Simulation summary

Al2Zn9Ba3 (No. 71) was studied in DFT (r2SCAN), where its Im ε_inter at ħω = 0.5 eV equals 101, its Im ε_inter at ħω = 0.75 eV equals 61, its Im ε_inter at ħω = 1 eV equals 37, its Im ε_inter at ħω = 1.25 eV equals 30, its Im ε_inter at ħω = 1.5 eV equals 25 and its Im ε_inter at ħω = 2 eV equals 20.
Within DFT (r2SCAN), Rb2La2IrO7 (R-3c) is found to have a separation of the two highest valence bands in the VBM spin channel of 0.00 eV.
Within DFT (r2SCAN), Zr5O2 (No. 15) is found to have a reflectivity (450 nm) of 49 %, a reflectivity (550 nm) of 50 %, a reflectivity (633 nm) of 50 % and a reflectivity (650 nm) of 50 %.
La5Si3O (No. 140) was studied in DFT (r2SCAN), where its volume per atom equals 26 Å^3/atom.